Crystal & System & Method & Remark & Result \\
\hline
t-Hf$_{0.5}$Zr$_{0.5}$O$_2$:Lu (P42/nmc) with 6.25% Lu on the cation sublattice and 1.56% charge-compensating V_O on the O sublattice & in-plane cell vectors of the polar phase's (001) plane scaled by +2% biaxial strain, own orientation of lowest energy, one special quasi-random Hf$_{15}$Zr$_{15}$Lu$_2$O$_{63}$ cell & r2SCAN+rVV10 & the tetragonal cell is distorted, and is tetragonal only on average & CN_eff(Lu) 6.7; mean bond length at Lu sites 2.236 angstrom; CN_eff(Hf) 6.4; mean bond length at Hf sites 2.115 angstrom; CN_eff(Zr) 6.4; mean bond length at Zr sites 2.129 angstrom \\
HfO$_2$ in the antipolar Pbca structure, dual-substituted on the cation sublattice with 3.12% Lu and 3.12% Ta & fully relaxed, single Hf$_{30}$LuTaO$_{64}$ SQS & r2SCAN+rVV10 & - & CN_eff(Lu) 6.9; mean bond length at Lu sites 2.228 angstrom; CN_eff(Hf) 6.8; mean bond length at Hf sites 2.134 angstrom; CN_eff(Ta) 6.7; mean bond length at Ta sites 2.050 angstrom \\
anatase TiO2 with 1 Lu for Ti and 1 Ta for Ti in 8 formula units & lowest arrangement found, stress-free, space group P2 & r2SCAN+rVV10 & not checked against measurements; its symmetry isn't settled & CN_eff(Lu) 5.8; maximum displacement d$_{max}$ of Lu from its ideal site 0.00 angstrom; average distance from Ta to its bonded neighbors 1.956 angstrom; min. Ta bond length 1.916 angstrom; CN_eff(Ta) 5.6; maximum displacement d$_{max}$ of Ta from its ideal site 0.00 angstrom \\
polar orthorhombic (Pca21) Hf0.5Zr0.5O2 with Lu on 12.5% of the cation sites and compensating vacancies on 3.12% of the O sites & stress-free, one quasi-random Hf14Zr14Lu4O62 cell & r2SCAN+rVV10 & - & CN_eff(Lu) 6.7; mean bond length at Lu sites 2.249 angstrom; CN_eff(Hf) 6.5; mean bond length at Hf sites 2.120 angstrom; CN_eff(Zr) 6.6; mean bond length at Zr sites 2.142 angstrom \\
non-polar orthorhombic (Pbcn) HfO2 with Lu on 12.5% of the cation sites and Nb on 12.5% of the cation sites & stress-free, one quasi-random Hf24Lu4Nb4O64 cell & r2SCAN+rVV10 & - & CN_eff(Lu) 5.8; mean bond length at Lu sites 2.182 angstrom; CN_eff(Hf) 5.8; mean bond length at Hf sites 2.079 angstrom; CN_eff(Nb) 5.5; mean bond length at Nb sites 1.977 angstrom \\
polar orthorhombic (Pca21) ZrO2 with Lu on 6.25% of the cation sites and compensating vacancies on 1.56% of the O sites & (111) film at +2% biaxial strain, one quasi-random Zr30Lu2O63 cell & r2SCAN+rVV10 & - & CN_eff(Lu) 6.3; mean bond length at Lu sites 2.233 angstrom; CN_eff(Zr) 6.5; mean bond length at Zr sites 2.151 angstrom; CN_eff(O) 3.3; mean bond length at O sites 2.155 angstrom \\
anatase-type TiO$_2$ containing 1 oxygen vacancy and 2 Ti-site Lu for every 8 formula units & stress-free P1 structure, lowest-energy arrangement identified & r2SCAN+rVV10 & not checked against measurements; the anatase cell is probably only metastable; the anatase cell is partly reconstructed & CN_eff(Lu) 6.4; maximum displacement d$_{max}$ of Lu from its ideal site 1.11 angstrom; maximum displacement d$_{max}$ of O from its ideal site 1.59 angstrom \\
tetragonal (P42/nmc) Hf0.5Zr0.5O2 with Lu on 18.8% of the cation sites and compensating vacancies on 4.69% of the O sites & stress-free, one quasi-random Hf13Zr13Lu6O61 cell & r2SCAN+rVV10 & nearer to cubic than to tetragonal & CN_eff(Lu) 7.5; mean bond length at Lu sites 2.279 angstrom; CN_eff(Hf) 6.7; mean bond length at Hf sites 2.138 angstrom; CN_eff(Zr) 6.9; mean bond length at Zr sites 2.161 angstrom \\
lutetium-doped Hf$_{0.5}$Zr$_{0.5}$O$_2$ in the polar Pca2_1 phase, Lu on 6.25% of cation sites with compensating V_O on 1.56% of O sites & fully relaxed, single Hf$_{15}$Zr$_{15}$Lu$_2$O$_{63}$ SQS & r2SCAN+rVV10 & - & CN_eff(Lu) 6.3; mean bond length at Lu sites 2.217 angstrom; CN_eff(Hf) 6.7; mean bond length at Hf sites 2.131 angstrom; CN_eff(Zr) 6.6; mean bond length at Zr sites 2.142 angstrom \\
Lu- and Nb-codoped o-Hf$_{0.5}$Zr$_{0.5}$O$_2$ (Pca2₁), Lu at 12.5% and Nb at 12.5% of the cation sublattice & fully relaxed, single Hf$_{12}$Zr$_{12}$Lu$_4$Nb$_4$O$_{64}$ SQS & r2SCAN+rVV10 & - & CN_eff(Lu) 6.7; mean bond length at Lu sites 2.224 angstrom; CN_eff(Hf) 6.7; mean bond length at Hf sites 2.132 angstrom; CN_eff(Zr) 6.7; mean bond length at Zr sites 2.143 angstrom \\